the study of a defect in HSE06 (in r2SCAN's lattice) run on orthorhombic Ag2GeSeS2 in Cmc21, Co at the Ag position finished: HSE06 donor ionization energy = 0.23 eV, HSE06 ionization energy of the deepest defect level, measured from the nearer band edge = 0.23 eV
the study of a defect in HSE06 (with r2SCAN's lattice and size correction) run on monoclinic Y3BiS6 in P21/m, F at the S position finished: HSE06 donor ionization energy = 0.24 eV, defect acceptor ionization energy E_A − E_V calculated with HSE06 = 2.37 eV, HSE06 ionization energy of the deepest defect level, measured from the nearer band edge = 0.24 eV
the study of a defect in HSE06 (with r2SCAN's lattice and size correction) run on monoclinic Na3ErV2O8 in P21/c, Cd at the Na position (remark: 4f levels left out) finished: HSE06 donor ionization energy = 1.28 eV, HSE06 ionization energy of the deepest defect level, measured from the nearer band edge = 1.28 eV
the study of a defect in HSE06 (with r2SCAN's lattice and size correction) run on triclinic Bi3VO7 in P-1, interstitial Ag atom finished: HSE06 donor ionization energy = 0.94 eV, defect acceptor ionization energy E_A − E_V calculated with HSE06 = 3.04 eV
the study of a defect in HSE06 (on r2SCAN's structures) run on 2H-SiC in P63mc, Ta at the Si position finished: HSE06 donor ionization energy = 0.75 eV, defect acceptor ionization energy E_A − E_V calculated with HSE06 = 3.05 eV, HSE06 ionization energy of the deepest defect level, measured from the nearer band edge = 0.75 eV
the study of a defect in HSE06 (with r2SCAN+rVV10's lattice and size correction) run on tetradymite (Bi14Te13S8), Ru at the Bi position finished: HSE06 donor ionization energy = 0.73 eV, defect acceptor ionization energy E_A − E_V calculated with HSE06 = 0.62 eV, HSE06 ionization energy of the deepest defect level, measured from the nearer band edge = 0.21 eV
the study of a defect in HSE06 (with r2SCAN's lattice and size correction) run on CaFe2O4-type CaGa2O4, interstitial Mg atom finished: HSE06 donor ionization energy = 0.65 eV, HSE06 ionization energy of the deepest defect level, measured from the nearer band edge = 0.65 eV
the study of a defect in HSE06 (with r2SCAN's lattice and size correction) run on SnGe3O8 in Immm, Rh on Sn's site finished: HSE06 donor ionization energy = 2.57 eV, defect acceptor ionization energy E_A − E_V calculated with HSE06 = 2.04 eV, HSE06 ionization energy of the deepest defect level, measured from the nearer band edge = 1.26 eV